formula; space group; method; result
B3NbSc; Cmcm; r²SCAN; "average Bader volume per Sc atom 9.0 Å3; average Bader volume per Nb atom 13.5 Å3; average Bader volume per B atom 10.0 Å3"
AgCa2Si; P21/m; r²SCAN; "average Bader volume per Ca atom 15.7 Å3; average Bader volume per Ag atom 34.0 Å3; average Bader volume per Si atom 36.9 Å3"